DFT results

At the PBE level, a (0001)-oriented surface of Al3 Pt2 [#164] (film thickness 5.2 Å) shows a work function of 4.4 eV.

At the PBEsol level, a (001) film of HfPdSi (about 11 Å thick) shows a work function of 3.9 eV.

According to SCAN, a (001) thin film of elemental cadmium (Cd) (ca. 11 Å thick) has a work function of 4.3 eV.

At the PBE+D3(BJ) level, a two-dimensional (2D) nanosheet of Se1 Te1 Zr1 [#156] (2 layers thick) (remark: doubtful) shows a work function of 4.9 eV.

According to PBE, a (112̄0)-oriented surface of Ag1 Al1 [#187] (film thickness 6.0 Å) has a work function of 4.1 eV.

At the PBE+D3(BJ) level, a two-dimensional (2D) nanosheet of 4Hb-tantalum(IV) selenide (1 layer thick) shows a work function of 4.6 eV.

According to r2SCAN, a (0001) thin film of Au1 Mg3 (ca. 8 Å thick) has a work function of 3.3 eV.

At the PBEsol level, a (001)-oriented surface of FeB-type titanium monosilicide (film thickness 12.4 Å) shows a work function of 4.1 eV.